Q: What does r2SCAN+rVV10 give for C₇H₉NOS (P2₁/c)?
A: The number of 2p electrons per nitrogen atom in filled states is 4.2, the occupied N 2p band center relative to the valence band maximum is -4.47 eV, the number of 3p electrons per sulfur atom in filled states is 2.6 and the occupied S 3p band center relative to the valence band maximum is -4.72 eV.

Q: What does r2SCAN+U+rVV10 give for VGaCs₂Br₆ (Fm3̄m)?
A: The ΔEf is -1.4 eV atom⁻¹.

Q: What does r2SCAN+rVV10 give for UFr₂O₂S₂ (C2/m)?
A: The energy separation between the two highest valence bands is 0.01 eV.

Task: estimate the r²SCAN result for Cu₈Ge₃ (C2/m).
Answer: ρλ figure of merit along the worst transport axis 13.7 ×10⁻¹⁶ Ω m²

Q: What does r²SCAN give for SnZn₄Ag (F4̄3m)?
A: The elastic constant C11 is 81.1 GPa, the elastic constant C12 is 75.0 GPa and the elastic constant C44 is 13.0 GPa.

Task: estimate the r²SCAN result for Ga₂CuRhLa (P4/nmm).
Answer: cell volume per atom 18 Å³ per atom

Q: What does r²SCAN give for ZnScGe (Pnma)?
A: The ε″ (interband, 0.5 eV) is 44, the ε″ (interband, 0.75 eV) is 32, the ε″ (interband, 1 eV) is 20, the ε″ (interband, 1.25 eV) is 21, the ε″ (interband, 1.5 eV) is 26 and the ε″ (interband, 2 eV) is 19.

Task: estimate the r2SCAN+U result for Rb2FeF4 (I4/mmm).
Answer: electron effective mass in the ab plane 0.49 m_e and effective electron mass in the c direction 0.56 m_e

Task: estimate the r2SCAN+U result for cobalt orthotellurate (Co₃TeO₆) (C2/c).
Answer: distance to the convex hull 0.0 meV/atom, density 5.88 g cm⁻³ and ΔEf with SOC -1.292 eV atom⁻¹

Q: What does r²SCAN give for In₃ZnLa (I4̄m2)?
A: The unscreened Drude plasma frequency ħω_p is 3.57 eV, the minimum Drude plasma frequency over polarization directions is 2.83 eV, the lowest plasmon frequency is 11.73 eV, the quasi-static Q_LSPR (−ε1/ε2) at 633 nm is 0.10, the solar absorptance of an opaque sample is 37 % and the visible transmittance T_vis at a film thickness of 10 nm is 16 %.

Task: estimate the r2SCAN+U+rVV10 result for MnK₅Cl₈ (Cmmm).
Answer: μ0M 0.10 T

Q: What does r²SCAN give for Pt₃MnSb₈ (R3̄)?
A: The orbital-resolved DOS at EF for Mn 3d (eV⁻¹ per Mn atom) is 0.13, the orbital-resolved DOS at EF for Pt 5d (eV⁻¹ per Pt atom) is 0.057, the orbital-resolved DOS at EF for Sb 5s (eV⁻¹ per Sb atom) is 0.016 and the orbital-resolved DOS at EF for Sb 5p (eV⁻¹ per Sb atom) is 0.19.

Task: estimate the r2SCAN+rVV10 result for DyPr₂K₃Te₆ (C2/m).
Answer: cell volume per atom 37 Å³ per atom

Q: What does r2SCAN+U give for CrW₃P₆O₂₄ (P1)?
A: The ΔEf is -2.4 eV atom⁻¹.

Q: What does r2SCAN+U give for ZnCoF4 (C2/c)?
A: The incompressibility is 56 GPa.

Q: What does r²SCAN give for TaCr₃Na₃S₈ (C2/m)?
A: The density of states at the Fermi energy including spin-orbit interaction is 0.13 per eV per atom and the E_coh with spin-orbit coupling is 4.20 eV atom⁻¹.

Q: What does r²SCAN give for V4Mn3Co (Pmmm)?
A: The ε″ (interband, 0.5 eV) is 53, the ε″ (interband, 0.75 eV) is 39, the ε″ (interband, 1 eV) is 38, the ε″ (interband, 1.25 eV) is 34, the ε″ (interband, 1.5 eV) is 30 and the ε″ (interband, 2 eV) is 22.

Task: estimate the HSE06 result for InTeF (P2₁/m).
Answer: calculated direct band gap 1.72 eV, calculated electronic band gap Eg with SOC included 1.58 eV and calculated minimum direct band gap with spin-orbit coupling 1.65 eV

Task: estimate the r²SCAN result for yttrium gallium garnet (YGG).
Answer: average Bader volume per Y atom 12.0 Å³, average Bader volume per Ga atom 8.0 Å³ and average Bader volume per O atom 13.0 Å³

Q: What does r²SCAN give for OsYb₂B₆ (Pbam)?
A: The cell volume per atom is 10 Å³ per atom.

Q: What does r²SCAN give for In₂Ni₃Mg₂ (R3m)?
A: The ε″ (interband, 3 eV) is 12 and the ε″ (interband, 5 eV) is 5.8.

Task: estimate the r²SCAN result for GaBaF₅ (P2₁2₁2₁).
Answer: electron effective mass along [100] 0.56 m_e, effective electron mass in the c direction 0.60 m_e and electron effective mass along b 0.61 m_e

Q: What does r²SCAN give for V2Pt9Ga (P4/mmm)?
A: The cell volume per atom is 15 Å³ per atom.

Task: estimate the r²SCAN result for Cu₆As (R3̄m).
Answer: ΔEf 0.1 eV atom⁻¹

Task: estimate the r²SCAN result for TaPtMgO₆ (P4₂nm).
Answer: first-neighbor distance r(Pt–O) 1.96 Å, first-neighbor distance r(Ta–O) 1.96 Å and first-neighbor distance r(Mg–O) 2.05 Å

Q: What does r²SCAN give for Li2ErYSe4 (P2/m) (remark: 4f levels left out)?
A: The calculated band gap Eg is 2.0 eV.

Task: estimate the r2SCAN+rVV10 shifted to the HSE06 gap result for cesium aluminum bromide (CsAlBr₄) (Pnma).
Answer: direct absorption onset at α = 1 μm⁻¹ 5.92 eV, calculated absorption onset relative to the band gap 0.29 eV, direct absorption onset at α = 10 μm⁻¹ 6.49 eV, coefficient of direct absorption for 589 nm light 0.00 per μm and limiting efficiency of a 0.5-micrometre-thick solar cell based on the direct absorption spectrum 0.0 %

Q: What does HSE06 give for zinc orthosilicate-III?
A: The calculated direct band gap is 4.71 eV and the calculated electronic band gap Eg with SOC included is 4.71 eV.
Measurements on Zn2SiO4 (willemite, R-3) find a band gap of 5.4 eV.

Q: What does r²SCAN give for SnIn₂Sr₃ (Cmmm) (remark: metallic, and in good metals electrons carry most of the heat)?
A: The B/G is 1.80, the longitudinal acoustic velocity is 3.31 km/s, the shear-wave speed cs is 1.87 km/s, the mean acoustic wave velocity is 2.08 km/s, the Debye temperature (ΘD) is 193 K and the κ_min is 0.38 W m-1 K-1.

Q: What does r2SCAN+rVV10 give for Y₃Te₄ (C2/m)?
A: The real dielectric function ε1(633 nm) is 7.6 and the imaginary dielectric function ε2(633 nm) is 1.1.

Q: What does r²SCAN give for BaPd2Ge2 (I4/mmm)?
A: The energy width ΔE of the hyperbolic window is 0.00 eV and the interband ε2 averaged over 800–2500 nm is 14.

Q: What does r2SCAN+U give for FeNaF₆ (P4₂nm)?
A: The calculated direct band gap is 2.75 eV.